{"compound": "monoclinic InGaZnO₄", "space_group": "P2/m", "system": "Mn atom occupying a Ga lattice site, with its cations ordered, in its lowest form at each charge", "method": "DD-r2SCAN", "remark": "not checked against measurements", "Ω_rel at q = 0 [Å3]": 0.7}
{"compound": "Si(100)-(2×1), with one H on each dimer atom, then modified (H replaced by Cl: 1.7 per nm²)", "system": "recoil ejection of Cl from the surface, kick along the outward normal to the Cl atom, which has 1 Cl-Si bond to the surface and is outermost, 1.18 nm² cell at 0 K", "method": "PBEsol on r2SCAN geometries", "remark": "the same calculation in r2SCAN missed its lab check on differences between elements' cohesive energies", "ΔE for removal of neutral Cl to infinity (all atoms frozen) [eV]": 4.40}
{"compound": "amorphous SiO₂ with 4.1 OH/nm²", "system": "(cyclopentadienyl)tris(dimethylamido)hafnium adsorbed on a full inhibitor layer of bis(dimethylamino)dimethylsilane (bound by SiMe2(NMe2)2 + H* → SiC4H12N* + C2H7N; 2.1 per nm²), less one molecule per cell,, 1.45 nm² cell", "method": "transition-state theory on ωB97M-V//r2SCAN+rVV10", "remark": "not checked against measurements; one patch of a glass that a learned potential made; the reference layer relaxed to a lower form; the slab has a lower form; with estimated vibrations", "Arrhenius E_a for molecular desorption at 250 °C [eV]": 0.87, "log10 k_des (k_des in s⁻¹) for desorption of the intact molecule at 150 °C": 8.8, "log10 k_des (k_des in s⁻¹) for desorption of the intact molecule at 250 °C": 10.8, "log10 k_des (k_des in s⁻¹) for desorption of the intact molecule at 350 °C": 12.1}
{"compound": "pristine monoclinic HfO₂(001)", "system": "O atom (bonded to H and C, and to 2 Hf of the surface; donating an H bond to O) of intact adsorbed MeOH, coverage 0.95 per nm²", "method": "HSE06 ΔSCF on r2SCAN+rVV10 geometries", "remark": "not checked against measurements; the surface is metastable, as it has a lower form; at best metastable, as a reacted form is lower", "O 1s CLS (ref. O bonded to H and C in MeOH gas) [eV]": 0.31}
{"compound": "bare ruthenium(0001)", "system": "reaction RuCp2 → C10H9Ru* + H* (by C-H scission; RuCp2 = bis(cyclopentadienyl)ruthenium) at a full inhibitor layer of 3-hexyne (bound by hexyne → C6H9* + ½ H2; 3.2 per nm²), less one molecule per cell,, 1.57 nm² cell, gas at 10 Pa", "method": "transition-state theory on rev-vdW-DF2//r2SCAN+rVV10", "remark": "not checked against measurements; an unconfirmed saddle; assumes that the H is carried off; with estimated vibrations", "log10 of the net rate per site in s⁻¹ at 150 °C, ignoring competing reactions": -9.3, "log10 of the net rate per site in s⁻¹ at 250 °C, ignoring competing reactions": -7.6, "log10 of the net rate per site in s⁻¹ at 350 °C, ignoring competing reactions": -6.4}
{"compound": "SiH(CH3)3 adsorbed on Mo(110)", "method": "rev-vdW-DF2", "remark": "this method missed its lab check on binding energies; some starts fell apart, so it may be short-lived", "ΔG of adsorption at 200 °C and a pressure of 10 Pa, harmonic adsorbate model [eV]": 0.70, "ΔG of adsorption at 300 °C and a pressure of 10 Pa, harmonic adsorbate model [eV]": 0.93, "ΔG of adsorption at 400 °C and a pressure of 10 Pa, harmonic adsorbate model [eV]": 1.16}
{"compound": "W(NtBu)2(NMe2)2 adsorbed on fluorinated α-Al2O3(0001), with 15.3 bridging F per nm²", "system": "coverage 0.73 per nm², intact", "method": "rev-vdW-DF2//r2SCAN+rVV10", "remark": "not checked against measurements", "binding energy to the surface (negative if bound) [eV]": -0.61}
{"compound": "cubic RhAl", "space_group": "Pm3̄m", "system": "unsupported nanowire of diameter 0.49 nm with its axis along [110], made, 6 atoms per repeat, as Al3Rh3", "method": "DFT-r2SCAN", "remark": "not checked against measurements", "energy ΔE above the bulk crystalline phase (T = 0 K) [eV atom⁻¹]": 1.756, "energy relative to bulk, normalised to the nominal surface area (T = 0 K) [J m⁻²]": 2.61}
{"compound": "TiSi₂(001) (Strukturbericht C54, clean surface)", "system": "surface Ti atom (bonded to 8 Si, and to C of the adsorbate; level with the adsorbate-free surface's top heavy atom) beside reacted SiMe3Cl (split into C3H9Si (on Si and Ti) and Cl (on Ti)), coverage 0.64 per nm²", "method": "r2SCAN ΔSCF on r2SCAN+rVV10 geometries", "remark": "its lab check passed, but had no case like this; the thin slab distorts; the surface is metastable, as it has a lower form; its calibration, in a metal, may not carry over; other products may be lower", "Ti 2p3/2 BE (vs. E_F, one-point calibration to experiment) [eV]": 453.94}
{"compound": "ZnO (P63mc) with Ti on 6.25% of the Zn sites (2.6×10²¹ cm⁻³)", "system": "periodic array of neutral dopants, at the undoped r2SCAN lattice, no spin-orbit coupling", "method": "HSE06 on r2SCAN geometries", "remark": "not checked against measurements", "calculated host E_g without dopants [eV]": 2.514}
{"compound": "cubic Al₃Lu", "space_group": "Pm3̄m", "system": "random vacancies on the Al sublattice, 5.8 per 100 lattice sites, or 8% of the Al sites, atoms at rest, averaged over directions", "method": "r2SCAN + Kubo-Greenwood on PBEsol geometries", "remark": "not checked against measurements", "ρ_0 [micro-ohm cm]": 67.3, "specific residual resistivity of the defects ρ_0/c [μΩ cm per % of sites]": 12}
{"compound": "the gas-phase reaction SiMe2Cl2 + HF → SiMeFCl2 + CH4", "method": "r2SCAN-D4//PBE0-D3(BJ)", "remark": "not checked against measurements; the barrier from the reactants' complex may be much higher", "one-step enthalpic barrier at 298 K, measured from the isolated reactants [kJ mol⁻¹]": 135.3}